At the r2SCAN meta-GGA level, a neutral thallium vacancy in NiO6PbTl2 in No. 5 (relative to the pure elements, supercell of 30 atoms) shows a formation energy of 3.69 eV.
At the r2SCAN meta-GGA level, C2HfN2Ta4 in No. 12 shows an E_f of -0.97 eV per atom.
According to r2SCAN+rVV10, an isolated sheet of ordered In0.5Ga0.5Se0.5Te0.5 in No. 186 (1-layer-thick film) has an E_f of -0.47 eV per atom.
At the HSE06 hybrid DFT level, Br5NiRb2(100) surface in No. 107 (7.4 Å slab) shows an average nearest-neighbor distance of 2.675 Å, a slab thickness between the outermost nuclei of 6.775 Å and a smallest interatomic separation of 2.365 Å.